Calculated properties

According to HSE06 on r2SCAN geometries, an O atom (bonded to 1 In, 2 Ga and 1 Zn; to 1 In, 1 Ga and 1 Zn without the defect; 3.19 Å from the defect) at an O vacancy with one H 2.9 Å away (charge -1; as H on metal; the missing O was bonded to 2 Ga and 1 Zn; the metals nearest to the vacant site are In at 2.1 Å, In at 2.1 Å, Zn at 2.2 Å, Zn at 3.3 Å and Ga at 3.4 Å) in amorphous In-Ga-Zn oxide (In:Ga:Zn = 2:1:2) (remark: such values missed their lab check; a learned potential made the glass; it may ionize in a larger cell; metals trap two of the electrons, and in HSE06 such forms are almost never as stable as charge +1; includes a lasting rearrangement of the glass) has a ¹⁷O C_Q of 4.85 MHz. At the DFT (PBEsol) level, a 6-atom Zn cluster on TiN(111), with a full layer of F in the places of the next N (lowest form found, unreacted with the surface) (remark: the same calculation in r2SCAN+rVV10 missed its lab check; a larger cell may hold a lower, longer shape; an idealized termination) shows an energy per atom to break the cluster up completely into isolated adatoms on the surface of 0.38 eV, a reaction energy for cluster(N) → cluster(N−1) + isolated adatom, all adsorbed of 0.43 eV, a formation energy per metal atom (reference: bulk metal) of 1.18 eV, a mean adsorption energy per atom relative to free atoms (positive = exothermic) of 0.40 eV, a fragmentation energy, N → 4 + 2 atoms, both fragments adsorbed of 0.63 eV and a fragmentation energy, N → 3 + 3 atoms, both fragments adsorbed of 1.15 eV. According to B3LYP-D4/C-PCM with 12 explicit outer waters, the aqueous [Sn(SO4)2(H2O)2]²⁻ ion (seesaw, singlet, ligand bound by 2 sulfuryl O; ligand, in any protonation state: sulfate) has a mean Sn–O_sulfuryl distance of 2.249 Å, an average tin–water bond length of 2.429 Å, a H-bond count with outer waters (solute as donor) of 2 and a number of hydrogen bonds accepted from outer-sphere water molecules of 11. According to r2SCAN with semicore states, a Zn atom (bonded to 4 O at 1.88 to 2.12 Å) in amorphous Ga-Zn oxide (Ga:Zn = 1:1) (defect-free, quenched sample 6) (remark: such values missed their lab check; a learned potential made the glass) has a ⁶⁷Zn C_Q of 27.5 MHz. At the rev-vdW-DF2 level, a single Cu adatom on monolayer 1T-HfSe2 (remark: the same calculation in r2SCAN+rVV10 missed its lab check on barriers) shows an adatom migration barrier for hopping in the most favourable direction of 0.536 eV. According to optB88-vdW//rev-vdW-DF2, Al(CH3)2Cl adsorbed on (110)-oriented, Al/Rh-terminated RhAl after prior adsorption of 5.9 Cl atoms per nm² (A = 1.01 nm²) (remark: the same calculation in rev-vdW-DF2 missed its lab check on clean surfaces; the layer rearranges into a higher form than its reference, and a lower one may exist; an adsorbed state may be short-lived) has an adsorption energy, with more negative values meaning stronger binding of -0.97 eV and a change in adsorbate binding energy from the clean surface (positive = weakened, negative = strengthened) of 0.59 eV. According to HISS, S on Si's site near the interface of SiO2 on Si(001) (4.0 Å into the Si from interface 1) (remark: one site in one model; shallow levels aren't counted) has a ground-state charge state in the p-type limit (E_F at the Si VBM) of 2 e and a stable charge state with the Fermi level at the conduction band minimum of Si of 0.00 e. At the PBEsol on HSE06 geometries level, a complex of Hf-site Ta and Hf-site Zr in ferroelectric orthorhombic HfO2 (charge -1, spin 1, about C1 symmetry, nucleus: Zr with 7 O at 2.06 to 2.32 Å, part of the defect, 3.34 Å from the atom with the most spin) (remark: hardly checked against measurements for such a metal; the electron may be partly the host's own; the isotropic part lacks core polarization) shows a ⁹¹Zr dipolar hyperfine term T (A∥ = a_iso + 2T) of -1.11 MHz. According to r2SCAN meta-GGA, a complex of As-site C and Ga-site Si in GaAs (charge 0, C3v symmetry, atom: the defect's C, with 1 Si and 3 Ga as neighbours) has a highest local vibrational mode (LVM) frequency with only this atom allowed to move of 593 1/cm, a single-atom vibrational frequency along the axis of intermediate stiffness with all other atoms frozen of 501 1/cm and a lowest principal Einstein frequency of the atom with the rest of the lattice held fixed of 501 1/cm. According to DFT (PBEsol), randomly placed Sn atoms on Rh sites in Rh [Fm-3m] (12.0 per 100 lattice sites) has a N(E_F) of 1.2 states/(eV atom). At the HSE06 hybrid DFT level, O-vacancy defect in a-In-Al-Zn-O of metal composition In:Al:Zn = 3:1:2 (atomic) (1 In, 1 Al and 2 Zn in the first coordination shell of the O site, averaged over 3 sites) (remark: a learned potential made the glass; probably too shallow; leaves out levels buried in the valence band; some of its traps are shallow in r2SCAN, and may ionise in a larger cell) shows an occupied Kohn–Sham defect level relative to the CBM, q = 0 of -1.26 eV. According to PBEsol on rescaled r2SCAN geometries, an additional H atom in a-Ta50Si20N30 (1 cell, minimum-energy site, neighbor distances d(Ta) = 1.88, 1.91, 1.95 Å, excl. ZPE) (remark: not checked against measurements; a learned potential made the glass) has an energy of solution per solute atom at the most favorable site with respect to gas-phase H2 of -0.39 eV. At the HSE06-D3(BJ) on r2SCAN+rVV10 geometries level, the PtSSe/SnS2 heterobilayer (PtSSe on top, ordered S-Pt-Se from the bottom) under interlayer sliding from AbC AbC to AbC BcA stacking (stacking listed bottom to top, anions in uppercase, layers strained to a common in-plane lattice constant) (remark: not checked against measurements) shows a change in the electrostatic potential rise from the vacuum below to the vacuum above of 92.9 mV and a switchable 2D polarisation (half the magnitude of the change in vertical dipole per unit area) of 0.411 pC/m. According to r2SCAN+rVV10, a wurtzite Al0.67Sc0.33N(0001) film sandwiched between two Mo(110) electrodes under short-circuit boundary conditions (8 cation planes thick, ordered alloy with zigzag chains of the rarer cation, bcc Mo strained to fit the film, abrupt single-domain model, with 1/3 N added for each outermost cation at its top interface, polarized toward the top interface) (remark: not checked against measurements) has an out-of-plane zero-field polarization of the structure at the film center, relative to the layered hexagonal phase of 109.4 μC cm⁻², a displacement field D in the middle of the film of 110.9 μC cm⁻², an out-of-plane strain ε_zz in the middle of the film (vs. bulk at the same in-plane lattice constants) of 0.5 % and a bulk ⟨Δz⟩ (mean out-of-plane polar cation–anion offset) of 0.50 Å. At the HSE06 hybrid DFT level, a complex of Ga-site Li and the N vacancy in GaN (q = 0, S = 1/2, approximate Cs symmetry) (remark: this charge is never the stable one) shows an integrated spin density summed over all Ga sites of 0.62 electrons, an integrated spin density summed over all Li sites of 0.06 electrons and an integrated spin density summed over all N sites of 0.33 electrons. At the CCSD(T)//ωB97X-D3(BJ) level, the gas-phase dissociative electron attachment e⁻ + MoCpCl2 → MoCpCl + Cl⁻ (remark: not checked against measurements) shows a thermodynamic threshold energy at 0 K of 0.31 eV.